{"compound": "ordered Hf0.5Zr0.5O2", "space_group": "Pc", "system": "Ta_{Hf}–O_{i} pair, polar orthorhombic phase, Hf and Zr in alternate (001) planes, charge -2, spin 1/2, about C1 symmetry, nucleus: Ta with 8 O at 2.00 to 2.65 Å, part of the defect and with the most spin", "method": "DD-PBE0 on HSE06 geometries", "remark": "transition-metal guests' couplings missed their lab check; much of the isotropic part may be the PAW potential's error; the PAW potential made test molecules' isotropic parts too large; the orbital term is left out, and may be large; the isotropic part lacks core polarization", "¹⁸¹Ta isotropic hyperfine constant a [MHz]": -451}
{"compound": "ferroelectric orthorhombic HfO2", "system": "Ta_{Hf}–H_{i} pair, charge -1, spin 1/2, about C1 symmetry, nucleus: Ta with 1 H at 1.82 Å and 7 O at 2.02 to 2.73 Å, part of the defect and with the most spin", "method": "PBEsol on HSE06 geometries", "remark": "transition-metal guests' couplings missed their lab check; much of the isotropic part may be the PAW potential's error; the PAW potential made test molecules' isotropic parts too large; the electron may be partly the host's own; the orbital term is left out, and may be large; the isotropic part lacks core polarization", "¹⁸¹Ta isotropic hyperfine constant a [MHz]": -165}